First-principles data

We ran GW (G0W0@PBE) on ordered Mg₀.₇₅Zn₀.₂₅O [Pmmm, no. 47] and found that its calculated Eg is 5.3 eV.

When Ag₅Al₃ [P3m1, no. 156] is calculated with DFT-r2SCAN, the Voigt–Reuss–Hill shear modulus is 33.26 GPa, the modulus of elasticity (Hill average) is 89.97 GPa, the stiffness matrix element C11 is 144.7 GPa, the stiffness matrix element C12 is 91.15 GPa, the stiffness matrix element C13 is 65.72 GPa and the stiffness matrix element C33 is 180.9 GPa.